r2SCAN+rVV10 gives InAl4Se7 (space group Pmn21) an electron effective mass of 8.00 m_e. r2SCAN+rVV10 gives GaSe2 (space group P-1) an electron effective mass of 0.50 m_e. r2SCAN+rVV10 predicts that Cs3Ca2At2Br5 (space group I4/mmm) has an electron effective mass of 0.33 m_e. r²SCAN gives Na2W4O13 (space group C2/m) an electron effective mass of 0.77 m_e. r2SCAN+rVV10 gives K4CaBr6 (space group R-3c) an electron effective mass of 0.39 m_e. r²SCAN gives CrCm2O6 (space group C2/c) an electron effective mass of 5.60 m_e. r²SCAN gives LaAlH6 (space group R-3m) an electron effective mass of 0.43 m_e. r²SCAN predicts that K3LiRhO4 (space group C2/c) has an electron effective mass of 48.00 m_e. r²SCAN gives Sr2Ga2O5 (space group Pbca) an electron effective mass of 0.38 m_e. r²SCAN predicts that CsLiRhF6 (space group P312) has an electron effective mass of 47.00 m_e. r2SCAN+rVV10 predicts that C20H14SSe (space group P-1) has an electron effective mass of 22.00 m_e. r²SCAN gives LiAgSe (space group Pmn21) an electron effective mass of 0.23 m_e. r²SCAN predicts that CsRb2PaO4 (space group C2/m) has an electron effective mass of 1.80 m_e. r2SCAN+rVV10 predicts that FrGdCdTe3 (space group Cmcm) has an electron effective mass of 41.00 m_e. r2SCAN+rVV10 gives C10H24N2O2 (space group P21) an electron effective mass of 2.20 m_e. r²SCAN predicts that Nd3Ga5O12 (space group Ia-3d) has an electron effective mass of 0.35 m_e.